{"formula": "AlB3As4", "sg": "P-43m", "xc": "DFT-PBEsol", "mixing energy relative to BAs and AlAs in the F-43m structure [meV atom⁻¹]": 213.6}
{"formula": "Al3BAs4", "sg": "P-43m", "xc": "r2SCAN+rVV10", "remark": "doubtful: it includes the strain energy of another functional's geometry", "mixing energy relative to BAs and AlAs in the F-43m structure [meV atom⁻¹]": 144.3}